Simulation summary

Task: estimate the GGA-PBEsol result for C5 W6 in C2/m.
Answer: shortest distance between two atoms 2.120 Å